Computed values

[v2-sregTM] Al4InP4As (I-4): theoretical minimum vertical band gap = 2.178 eV
[MS-B86bl] double perovskite AgKCs2F6: formation enthalpy = -1.98 eV atom⁻¹
[AM05] Mo7Ti (Cmmm), ε_biax = -3% in the (100) plane: average DOS within approximately ±0.2 eV of the Fermi level = 0.700 states/eV per atom
[LDA] FeN (I4/mmm): average DOS within approximately ±0.4 eV of the Fermi level = 1.203 states/eV per atom, max. atomic spin moment ms = 1.686 μ_B
[SCAN] GaY3Se2 (Immm): average DOS within approximately ±0.2 eV of the Fermi level = 0.206 states/eV per atom
[optPBE-vdW] Mn4WTa5 (P4/mmm), at 3 GPa: average DOS within approximately ±0.2 eV of the Fermi level = 0.519 states/eV per atom
[HSE06] Pb3Mg2S3Se2 (Imm2), at 6 GPa: theoretical minimum vertical band gap = 1.002 eV
[rSCAN] ZnMnPbF6 (P312): magnetization M = 0.56 Bohr magnetons per atom
[DD-RSH-CAM] silicon tetrafluoride (C2/c): theoretical band gap = 16.06 eV
[LDA] PtIrRuMo3 (Amm2), +1.2% [001] uniaxial strain: average DOS within approximately ±0.4 eV of the Fermi level = 0.803 states/eV per atom
[PBEsol] Bi2Ru6Ti4SbAs (Cm), ε_biax = -2% in the (001) plane (remark: doubtful: the gap is so narrow that the bands may be crossed or inverted): theoretical band gap = 0.10 eV
[HSE06] GaNiAuTi (F-43m): theoretical band gap = 0.00 eV
[HSE06] RbKZnSe (F-43m): theoretical minimum vertical band gap = 2.396 eV, hole eff. mass (directional harmonic avg.) = 0.617 m_0, GH = 8.70 GPa, isotropic Young's modulus in the Voigt–Reuss–Hill (VRH) scheme = 22.05 GPa, elastic constant C11 = 24.99 GPa, elastic constant C12 = 11.14 GPa
[r²SCAN] Si4CSn3 (Pmm2), +1% biaxial strain in the (001) plane: d_max from Si to its first coordination shell = 2.561 angstrom, εzz (z normal to the (001) plane) = -0.856 %
[TASK] beta-acetonitrile (C2H3N), at 4 GPa: theoretical band gap = 7.02 eV
[PBEsol] CrRuSb2 (Pmc2_1), ferromagnetic alignment: average DOS within approximately ±0.4 eV of the Fermi level = 0.616 states/eV per atom, near-EF spin polarization = 0.15 %, max. atomic spin moment ms = 2.671 μ_B